DFT results

According to r2SCAN, AlFe<sub>14</sub>Si (space group P4/mmm, tetragonal) has a mass per unit volume of 7.41 g cm⁻³, an energy above the lowest-energy combination of other phases of 11 meV atom⁻¹, an energy of cohesion of 4.70 eV/atom and an electronic density of states at the Fermi level N(E<sub>F</sub>) of 0.53 per eV per atom. At the r2SCAN+U level, hübnerite (manganese tungstate) shows a mass per unit volume of 7.22 g cm⁻³ and an energy above the lowest-energy combination of other phases of -96 meV atom⁻¹. Measurements on MnWO4 (P2/c) find a density of 7.12 g/cm³ (huebnerite). At the r2SCAN level, ordered AgIn<sub>0.125</sub>Al<sub>0.875</sub>S<sub>2</sub> (space group I-4, tetragonal) shows a mass per unit volume of 4.04 g cm⁻³, an energy above the lowest-energy combination of other phases of 2 meV atom⁻¹ and an energy of cohesion of 3.92 eV/atom. According to r2SCAN+rVV10, GaZn<sub>2</sub>LiS<sub>4</sub> (space group I-42m, tetragonal) has a mass per unit volume of 3.59 g cm⁻³, an energy above the lowest-energy combination of other phases of 2 meV atom⁻¹ and an energy of cohesion of 3.62 eV/atom. At the r2SCAN+rVV10 level, Mg<sub>2</sub>SrSb<sub>2</sub> (space group P-3m1, trigonal) shows a mass per unit volume of 4.20 g cm⁻³, an energy above the lowest-energy combination of other phases of -121 meV atom⁻¹ and an energy of cohesion of 3.17 eV/atom. Experimentally, Mg2SrSb2 (P-3m1) has a density of 4.2 g/cm³ (Al2CaSi2 type, X-ray density). At the r2SCAN+rVV10 level, Ta<sub>3</sub>Sr<sub>2</sub>NaO<sub>9</sub> (space group P-3m1, trigonal) shows a mass per unit volume of 7.69 g cm⁻³, an energy above the lowest-energy combination of other phases of 25 meV atom⁻¹, an energy of cohesion of 6.84 eV/atom and an electronic density of states at the Fermi level N(E<sub>F</sub>) of 0.19 per eV per atom. According to r2SCAN, ZnPd<sub>2</sub> (space group I4/mmm, tetragonal) has a mass per unit volume of 10.81 g cm⁻³, an energy above the lowest-energy combination of other phases of 13 meV atom⁻¹, an energy of cohesion of 3.69 eV/atom and an electronic density of states at the Fermi level N(E<sub>F</sub>) of 0.30 per eV per atom. At the r2SCAN level, VHfGe (space group I4/mmm, tetragonal) shows a mass per unit volume of 10.07 g cm⁻³, an energy above the lowest-energy combination of other phases of -73 meV atom⁻¹, an energy of cohesion of 5.68 eV/atom and an electronic density of states at the Fermi level N(E<sub>F</sub>) of 0.37 per eV per atom. According to r2SCAN+rVV10, 1T-SnSeS has a mass per unit volume of 5.15 g cm⁻³, an energy above the lowest-energy combination of other phases of 14 meV atom⁻¹ and an energy of cohesion of 3.55 eV/atom. At the r2SCAN level, arsenopyrite-type RuSbTe (space group P21/c) shows a mass per unit volume of 8.70 g cm⁻³, an energy above the lowest-energy combination of other phases of 18 meV atom⁻¹ and an energy of cohesion of 4.06 eV/atom. When it is measured, the density is 8.87 g/cm³ (arsenopyrite type, 298 K, X-ray density). At the r2SCAN level, GaPtCa (space group Pnma, orthorhombic) shows a mass per unit volume of 8.52 g cm⁻³, an energy above the lowest-energy combination of other phases of -25 meV atom⁻¹, an energy of cohesion of 4.52 eV/atom and an electronic density of states at the Fermi level N(E<sub>F</sub>) of 0.55 per eV per atom. At the r2SCAN+rVV10 level, B3 beryllium sulfide shows a mass per unit volume of 2.37 g cm⁻³, an energy above the lowest-energy combination of other phases of -1241 meV atom⁻¹ and an energy of cohesion of 4.71 eV/atom. When BeS (F-43m) is measured, the density is 2.36 g/cm³ (ZnS type) and the cohesive energy is 824 kJ/mol (heats of formation). At the r2SCAN level, Mg2PdCd2 (space group I4/mmm) shows a mass per unit volume of 6.73 g cm⁻³, an energy above the lowest-energy combination of other phases of 0 meV atom⁻¹, an energy of cohesion of 2.29 eV/atom and an electronic density of states at the Fermi level N(E<sub>F</sub>) of 0.26 per eV per atom. At the r2SCAN level, Y<sub>3</sub>Si<sub>6</sub>N<sub>11</sub> (space group P4bm, tetragonal) shows a mass per unit volume of 4.12 g cm⁻³, an energy above the lowest-energy combination of other phases of -44 meV atom⁻¹ and an energy of cohesion of 6.19 eV/atom. According to r2SCAN+rVV10, AlGa<sub>10</sub>Zn<sub>2</sub>Hf<sub>3</sub> (space group C2, monoclinic) has a mass per unit volume of 8.69 g cm⁻³, an energy above the lowest-energy combination of other phases of 44 meV atom⁻¹, an energy of cohesion of 3.88 eV/atom and an electronic density of states at the Fermi level N(E<sub>F</sub>) of 0.25 per eV per atom. According to r2SCAN, GaY<sub>3</sub>O (space group Cmcm, orthorhombic) has a mass per unit volume of 5.55 g cm⁻³, an energy above the lowest-energy combination of other phases of 36 meV atom⁻¹, an energy of cohesion of 5.19 eV/atom and an electronic density of states at the Fermi level N(E<sub>F</sub>) of 0.50 per eV per atom. At the r2SCAN+rVV10 level, Zn<sub>7</sub>WSm<sub>16</sub>Sb<sub>32</sub> (space group I-42m, tetragonal) shows a mass per unit volume of 7.67 g cm⁻³. At the r2SCAN level, Ba2CoO4 (space group P21/c) shows a mass per unit volume of 5.57 g cm⁻³, an energy above the lowest-energy combination of other phases of -12 meV atom⁻¹ and an energy of cohesion of 5.17 eV/atom. According to r2SCAN, Mg<sub>7</sub>Nd<sub>4</sub>Ge<sub>6</sub> (space group C2/m, monoclinic) has a mass per unit volume of 5.06 g cm⁻³, an energy above the lowest-energy combination of other phases of -4 meV atom⁻¹ and an electronic density of states at the Fermi level N(E<sub>F</sub>) of 0.41 per eV per atom. According to r2SCAN, TcVZr (space group Imma, orthorhombic) has a mass per unit volume of 7.94 g cm⁻³, an energy above the lowest-energy combination of other phases of -6 meV atom⁻¹, an energy of cohesion of 5.90 eV/atom and an electronic density of states at the Fermi level N(E<sub>F</sub>) of 0.60 per eV per atom. According to r2SCAN+rVV10, MnI2 (space group P-3m1) has a mass per unit volume of 5.12 g cm⁻³, an energy above the lowest-energy combination of other phases of -313 meV atom⁻¹ and an energy of cohesion of 2.94 eV/atom. When it is measured, the density is 4.984 g/cm³ (CdI2 type, X-ray lattice constants) and the cohesive energy is 175 kcal/mol (CdI2 type). According to r2SCAN, GaAl2N3 (space group Cm) has a mass per unit volume of 4.27 g cm⁻³, an energy above the lowest-energy combination of other phases of 6 meV atom⁻¹ and an energy of cohesion of 5.36 eV/atom. At the r2SCAN level, CaCu4Ag (space group Cmmm) shows a mass per unit volume of 6.99 g cm⁻³, an energy above the lowest-energy combination of other phases of 19 meV atom⁻¹, an energy of cohesion of 3.53 eV/atom and an electronic density of states at the Fermi level N(E<sub>F</sub>) of 0.37 per eV per atom. At the r2SCAN level, Gd3BiO3 (space group C2/m) shows a mass per unit volume of 8.81 g cm⁻³, an energy above the lowest-energy combination of other phases of 8 meV atom⁻¹ and an energy of cohesion of 6.23 eV/atom. According to vdW-DF3-opt2, NbTa<sub>2</sub>Se<sub>2</sub>S<sub>4</sub> (space group Cm, monoclinic) has a mass per unit volume of 6.79 g cm⁻³, an energy above the lowest-energy combination of other phases of 24 meV atom⁻¹ and an electronic density of states at the Fermi level N(E<sub>F</sub>) of 0.85 per eV per atom. At the r2SCAN level, TmYPd (space group Pnma) shows a mass per unit volume of 8.18 g cm⁻³, an energy above the lowest-energy combination of other phases of -3 meV atom⁻¹ and an electronic density of states at the Fermi level N(E<sub>F</sub>) of 1.00 per eV per atom. At the r2SCAN level, SnCa<sub>2</sub>S<sub>4</sub> (space group Cmmm, orthorhombic) shows a mass per unit volume of 3.07 g cm⁻³, an energy above the lowest-energy combination of other phases of 19 meV atom⁻¹ and an energy of cohesion of 4.35 eV/atom. Experiment gives SnCa2S4 (orthorhombic, Pnma) a density of 2.9256 g/cm³ (calculated from X-ray cell). According to r2SCAN+U, MoHfO<sub>4</sub> (space group C2/m, monoclinic) has a mass per unit volume of 7.72 g cm⁻³ and an energy above the lowest-energy combination of other phases of 56 meV atom⁻¹. According to r2SCAN, ordered TiGe<sub>0.25</sub>Si<sub>1.75</sub> (space group I2<sub>1</sub>2<sub>1</sub>2<sub>1</sub>, orthorhombic) has a mass per unit volume of 4.49 g cm⁻³, an energy above the lowest-energy combination of other phases of 45 meV atom⁻¹, an energy of cohesion of 5.11 eV/atom and an electronic density of states at the Fermi level N(E<sub>F</sub>) of 0.36 per eV per atom. At the r2SCAN level, NaLiCdO2 (space group C2/m) shows a mass per unit volume of 5.00 g cm⁻³, an energy above the lowest-energy combination of other phases of 37 meV atom⁻¹ and an energy of cohesion of 3.37 eV/atom. At the r2SCAN level, Zr9C4O2 (space group P-3c1) shows a mass per unit volume of 6.61 g cm⁻³, an energy above the lowest-energy combination of other phases of 106 meV atom⁻¹, an energy of cohesion of 7.11 eV/atom and an electronic density of states at the Fermi level N(E<sub>F</sub>) of 0.71 per eV per atom. At the r2SCAN0 level, AgMg31O32 (space group P4/mmm) shows a mass per unit volume of 3.86 g cm⁻³ and an energy above the lowest-energy combination of other phases of 25 meV atom⁻¹.